[PET-OMAD-S (machine-learned potential)] calcium gold silicide (CaAu2Si2) (space group I4/mmm, no. 139): formation energy = -0.54 eV/atom
[DFT-LDA] Ga2Ag2SeS3 (space group P1, no. 1), P1 order with 58% unlike pairs (remark: doubtful: it includes the strain energy of another functional's geometry): formation energy = -0.49 eV/atom
[DFT (PBE)] Ba2CaOsO6 (space group Fm-3m): formation energy = -2.29 eV/atom
[DFT-LDA] BiSb (space group P63mc): formation energy = 0.18 eV/atom
[DFT (PBEsol)] magnesium cadmium zinc selenide (MgCd2ZnSe4) (space group Cm, no. 8): formation energy = -0.74 eV/atom
[PET-OMat-S+D3(BJ) (machine-learned potential)] ordered Se1.5S5.5As (space group P-1, no. 2): formation energy = 0.15 eV/atom
[DFT (PBE)] Pd3Li2SeO8 (space group R-3m, no. 166): formation energy = -0.74 eV/atom
[PBE+D3(BJ)] tungsten niobium rhenium sulfide (WNb2ReS8) (space group P-6m2, no. 187): formation energy = -0.94 eV/atom
[PET-OMat-S (machine-learned potential)] tin lead silicide (Sn3Pb3Si2) (space group Pmm2, no. 25): formation energy = 0.25 eV/atom
[DFT-LDA] magnesium silicon nitride (space group P3m1, no. 156): formation energy = -1.17 eV/atom
[rev-vdW-DF2] vanadium tin zirconium selenide (VSnZrSe6) (space group P3m1, no. 156): formation energy = -0.75 eV/atom
[PBE+U] Cr5Ag2Ge4O14 (space group P1, no. 1): formation energy = -1.83 eV/atom
[r2SCAN meta-GGA] NaBiTi2O6 (space group R3): formation energy = -2.64 eV/atom
[PBE+D3(BJ)] Sn3SSe5 (space group P3m1, no. 156): formation energy = -0.39 eV/atom
[MACE-MPA-0 (machine-learned potential)] ordered CuS0.5Se0.5 (space group P4mm, no. 99) (remark: doubtful: it includes the strain energy of another functional's geometry): formation energy = -0.06 eV/atom
[r2SCAN meta-GGA] ScYN2 (space group R-3m): formation energy = -2.07 eV/atom
[DFT (PBE)] Re2K3OBr10 (space group I4/mmm, no. 139): formation energy = -1.10 eV/atom
[r2SCAN meta-GGA] scandium cobalt hydride (ScCoH2) (space group Pmmm, no. 47) (remark: doubtful: it includes the strain energy of another functional's geometry): formation energy = -0.19 eV/atom
[RPBE] PdVGeSi (space group Pm) (remark: doubtful: it includes the strain energy of another functional's geometry): formation energy = -0.26 eV/atom
[DFT (PBE)] potassium titanium hafnium oxide (KTiHf2O6) (space group C2/m, no. 12): formation energy = -2.90 eV/atom
[DFT (PBEsol)] strontium tin titanium oxide (Sr2SnTiO6) (space group Fm-3m, no. 225): formation energy = -2.80 eV/atom
[DFT (PBE)] PbSrSi2O6 (space group P4/mmm, no. 123): formation energy = -2.24 eV/atom
[DFT-LDA] ReSTe (space group R3m) (remark: doubtful: it includes the strain energy of another functional's geometry): formation energy = -0.14 eV/atom
[DFT (PBE)] barium tin ruthenium oxide (Ba2SnRuO6) (space group Fm-3m, no. 225): formation energy = -1.94 eV/atom